Calculations on Cu substituting for Zn (Cu_Zn) in B4 zinc oxide (charge 0, spin 1/2, about Cs symmetry, nucleus: Zn with 4 O at 1.97 to 1.98 Å, 3.22 Å from the atom with the most spin, mean of 2 alike) with PBEsol on HSE06 geometries (remark: not a gapped ground state in this method; its structure isn't quite that of the measured centre; the isotropic part lacks core polarization) yield a ⁶⁷Zn Fermi contact parameter a of -0.23 MHz and a ⁶⁷Zn anisotropic hyperfine constant b (A∥ = a + 2b) of 0.90 MHz.